Task: estimate the DFT-HSE06 result for Mg_Bi in orthorhombic SBT (Cmc21, No. 36).
Answer: closest magnesium–oxygen distance, charge state +1 1.99 Å, distance of the Mg atom from the lattice site, charge +1 0.46 Å, closest magnesium–oxygen distance, charge state -1 1.98 Å and distance of the Mg atom from the lattice site, charge -1 0.42 Å

Q: What does r2SCAN molecular dynamics give for the recoil ejection of Ti from the surface of TiN(100) with each replaced N exchanged for 3 F, 1.4 per nm², starting from the bare surface (Ti kicked along the outward surface normal, bonded by 4 Ti-N and 1 Ti-F bonds, 2.04 Å beneath the topmost atom, 0.71 nm² supercell, T = 0 K) (remark: not checked against measurements; the free atom's calculated spin isn't the real one's)?
A: The min. recoil energy required for ejection is 8.99 eV and the threshold recoil energy normalized to the frozen-atom removal energy is 1.07.

Task: estimate the r2SCAN-D4/SMD//B3LYP-D4 result for OH⁻ attack on the Si-Si bond of Si(OH)3-SiH2BH3⁻ in water (cluster model of B-doped silicon) (3 additional explicit waters, etchant concentration 1 mol/L, associative mechanism, alternative to the lowest-energy path located) (remark: this method missed its lab check; continuum solvation is poor at so high a charge).
Answer: Gibbs free energy of activation ΔG‡ at 25 °C for the greatest climb from the reactants or any previously reached minimum 90.9 kJ/mol

Q: What does r2SCAN-D4 on a saddle from the learned potential OrbMol-v2 give for the gas-phase oxygen transfer Rh(hfac)(CO)2 + N2O → RhO(hfac)(CO)2 + N2 (hfac: hexafluoroacetylacetonate) (remark: not checked against measurements; DFT didn't confirm this saddle; a far lower saddle may exist)?
A: The electronic energy of the singlet transition state relative to the separated reactants is 181.7 kJ/mol.

Q: What does DFT-r2SCAN give for WC (P-6m2) (WC-type structure, under a constant hydrostatic pressure of 4 GPa, in shear on (0001) along [1-100], other stresses relaxed, stress and strain counted from the hydrostatic state)?
A: The d(W–C) of the most stretched bond at shear strain γ = 0% is 2.192 Å, the d(W–C) of the most stretched bond at shear strain γ = 1.4% is 2.208 Å, the d(W–C) of the most stretched bond at shear strain γ = 3.5% is 2.233 Å, the d(W–C) of the most stretched bond at shear strain γ = 7% is 2.280 Å, the d(W–C) of the most stretched bond at shear strain γ = 10.5% is 2.340 Å and the d(W–C) of the most stretched bond at shear strain γ = 12.2% is 2.379 Å.

Task: estimate the DFT-HSE06 result for an N atom (bonded to 3 Si at 1.71 to 2.06 Å; 3.2 Å from the defect's centre; 3.2 Å into the amorphous Si3N4 from the interface) at an O vacancy (charge -1; spin moment 1 μB; 0.3 Å into the amorphous Si3N4 from the interface) in a stack of SiO2 film on Si3N4 (remark: one small model of the interface; the carrier is trapped on other atoms nearby).
Answer: IAO partial charge on N in the ground state -1.10 e

Q: What does DFT-r2SCAN give for an O vacancy near the interface of SiO2 on Si(111) (3.3 Å into the amorphous SiO2 from interface 1, at a site bonded to 2 Si, Fermi level at the VBM of Si, against O2 molecules) (remark: one site in one model; not checked against measurements)?
A: The defect formation energy in charge state 0 is 5.06 eV.

Task: estimate the r2SCAN+rVV10 result for the reaction In (adatom) + Si (top layer) → In (top layer) + Si (adatom) (an adatom's exchange into the top layer) on clean silicon (001) surface with a 2×1 reconstruction (2.36 nm² supercell) (remark: not checked against measurements; its electronic state is in doubt).
Answer: reaction energy (negative = exothermic) 0.70 eV

Task: estimate the r2SCAN+rVV10 result for the reaction O-SiH2Me* + O → O-SiH2(CH2)* + OH (hydrogen abstraction by a radical; following O-H* + SiH3Me → O-SiH2Me* + H2; the grafted Si is bonded to one O of the surface) on α-cristobalite SiO2(101) with 4.9 single silanols per nm² (1.63 nm² cell).
Answer: ZPE contribution to ΔE_rxn (separated products relative to separated reactants) -0.15 eV

Task: estimate the HSE06 ΔSCF on r2SCAN+rVV10 geometries result for a surface S atom (bonded to H and Zn, and to Mo of the adsorbate; accepting an H bond from S, donating an H bond to S; 0.1 Å below the adsorbate-free surface's top heavy atom) beside intact adsorbed MoO2Cl2 on zinc-blende ZnS(110), with one H2S for each top Zn, a third of them split into SH and H (coverage 0.82 per nm²) (remark: its lab check passed, but had no case like this; the surface is metastable, as it has a lower form).
Answer: EB(S 2p3/2) (adsorbate-free surface E_vac = 0, calibrated to one experimental line) 167.30 eV and S 2p3/2 relative binding energy (substrate line set to zero) 0.93 eV

Task: estimate the transition-state theory on HSE06-D3(BJ)//r2SCAN+rVV10 result for the reaction N-H* + TiCl4 → N-TiCl3* + HCl (first ligand exchange) on GaN(10-10) terminated by Ga–NH2 and N–H groups (one per surface Ga and N, respectively) (cell area 0.99 nm²) (remark: r2SCAN+rVV10 missed its lab check on barriers; a higher saddle may lie on the way; the products lie above the transition state; this method's largest rise lies between other states).
Answer: log10 surface reaction rate constant (s⁻¹, from the adsorbed state, 100 °C) 0.6, log10 surface reaction rate constant (s⁻¹, from the adsorbed state, 200 °C) 3.0, log10 surface reaction rate constant (s⁻¹, from the adsorbed state, 300 °C) 4.6 and log10 surface reaction rate constant (s⁻¹, from the adsorbed state, 400 °C) 5.7

Q: What does DFT-r2SCAN give for Cl at a Σ = 13 (31-40)[0001] symmetric tilt GB in hexagonal close-packed Ru (lowest-energy interstitial site, one solute atom per 0.83 nm²) (remark: this method missed its lab check)?
A: The energy change on moving the solute from a substitutional site in bulk Ru to the segregation site is -1.04 eV.

Q: What does DFT-PBEsol give for Al/Mo co-doped tetragonal HfO2 (P42/nmc) with 6.25% Al and 3.12% Mo on the cation sites (zero pressure, one Hf29Al2MoO64 SQS) (remark: the same calculation in r2SCAN+rVV10 missed its lab check; the tetragonal cell is distorted, and is tetragonal only on average; functionals disagree widely)?
A: The tr(ε^S)/3 (static, relative) is 27.1, the smallest principal static relative permittivity, strain-clamped is 17.9, the middle eigenvalue of the static dielectric tensor at fixed strain is 28.4 and the largest principal static εr at constant strain is 34.9.

Q: What does rev-vdW-DF2 give for adsorbed ScBr3 on Al3Sc(111) (mixed Al/Sc termination, H precoverage 10.3 nm⁻²) (supercell area of 1.16 nm²) (remark: this method missed its lab check on clean surfaces)?
A: The binding energy to the surface (negative if bound) is -2.58 eV and the ΔE_ads relative to the clean surface (positive = weaker adsorption) is 0.63 eV.

Task: estimate the HSE06-D3//r2SCAN+rVV10 result for RuO4-adsorbed hydroxylated wurtzite ZnO(0001) slab with 5.6 bridging OH/nm² (molecular adsorption, coverage 0.92 nm⁻²) (remark: not checked against measurements; the program warned about an electronic state; the gap nearly closes, so it's sensitive to the cell and method; the slab has an unscreened polarization field; a bond of the surface opens).
Answer: ΔE_ads (negative means binding) -0.58 eV

Q: What does PBEsol ΔSCF on r2SCAN+rVV10 geometries give for a C atom (in C2H4; bonded to 2 H and C, and to 2 W of the surface) of the adsorbed product of the step Et* → CH2=CH2* + H* (earlier: Et is adsorbed alone) on adsorbate-free W(110) (θ = 0.88 nm⁻²) (remark: its lab check passed, but had no case like this; the product may have lower forms)?
A: The C 1s binding energy (referenced to the Fermi level, calibrated to one measured line) is 284.29 eV.

Task: estimate the r2SCAN on HSE06 geometries result for Ir on Al's site in wurtzite AlN (P63mc) (charge -1, spin 3/2, about C3v symmetry, nucleus: Al with 4 N at 1.84 to 1.91 Å, 3.01 Å from the atom with the most spin, mean of 3 alike) (remark: the isotropic part lacks core polarization).
Answer: ²⁷Al Fermi contact coupling A_iso 3.99 MHz and b(²⁷Al) = (A∥ − A_iso)/2 0.54 MHz

Q: What does finite-field PBEsol give for those unreacted O-H bonds that were held in place (6 per cell) around the step O-H* + SiMe3(NMe2) → O-SiMe3* + HNMe2 on hydroxylated α-Al2O3(1-102), with 4.1 terminal OH and 4.1 bridging OH per nm² (1.2 nm² cell) (remark: not checked against measurements; the product may have lower forms; each bond is taken as a local mode)?
A: The total IR intensity of their stretching modes after the reaction step (electric field normal to the surface) is 340 km/mol.

Q: What does rev-vdW-DF2//r2SCAN+rVV10 give for the removal of one surface atom as Ge(g) on initially clean Ge(100)-p(2×2) with buckled dimers after adsorption of 1.6 S atoms per nm² (1.28 nm² supercell) (remark: not checked against measurements; a rebuilt layer, which a real surface needn't reach; an upper bound)?
A: The removal energy of the most easily removed site found, with surface species providing any ligands is 4.21 eV.

Q: What does rev-vdW-DF2 give for Si2H6(ads) → 2 SiH3(ads) on NbSi2(10-12) (Si-terminated) with a preadsorbed Br coverage of 6.5 nm⁻² (supercell area of 1.53 nm²) (remark: this method missed its lab check on clean surfaces' barriers; the surface itself rearranges; the layer rearranges into a higher form than its reference, and a lower one may exist; only an estimate, as no saddle converged; it binds differently on the clean surface; the clean surface's value is doubtful)?
A: The ΔΔE_TS (covered − clean, each vs. gas phase) is 2.02 eV.

Task: estimate the HSE06-D3(BJ)//r2SCAN+rVV10 result for the etch step Br2(g) → Br (on 1 O) + Br (on 1 Zr) (Br2 breaking its Br-Br bond) on bare (-111) surface of monoclinic ZrO2 (cell area 1.33 nm²) (remark: not checked against measurements).
Answer: initial-state adsorption energy Ead (negative for binding) -0.90 eV and reaction energy ΔEr (product relative to isolated reactants) -0.82 eV

Task: estimate the B3LYP-D4/C-PCM result for the second transition state in the aqueous cleavage of the Si-C bond of SiF3-CH2OH (a cluster model of a low-k film, as made or after a plasma) by water (3 further explicit waters, in pure water, associative path; at this point: Si-O forms, Si-C breaks and H transfer).
Answer: Si–C distance to the leaving group 2.081 Å, abs(ν_imag) 1271 cm⁻¹, forming Si–O bond distance 3.066 Å and attack angle relative to the bond to the leaving group 23 deg

Q: What does DFT-r2SCAN give for (111) cleavage through a layer of substitutional Nb on Co sites in cobalt disilicide (CoSi2) (Fm-3m, No. 225) (fluorite-type structure, 2.05 Nb per nm² (1 per 4 primitive surface cells), charge-neutral cell, cleaved between atomic planes 1.53 Å apart, Si-terminated on both sides) (remark: not checked against measurements)?
A: The rigid ΔW_sep per Nb atom (doped minus pure crystal) is -0.52 eV, the σ_max of the rigid traction–separation curve is 29.0 GPa and the peak traction change Δσ_max/σ_max,0 relative to the pure crystal is -5.5 %.

Task: estimate the rev-vdW-DF2 result for the reaction Si2Cl6* → 2 SiCl3* on Si-terminated IrSi(011) (axes b < a < c) precovered with 7.6 Si per nm² (supercell area of 1.57 nm²) (remark: this method missed its lab check on clean surfaces' barriers; only an estimate, as no saddle converged; the clean surface's value is doubtful; it binds differently on the clean surface).
Answer: ΔΔE_TS (covered − clean, each vs. gas phase) 0.20 eV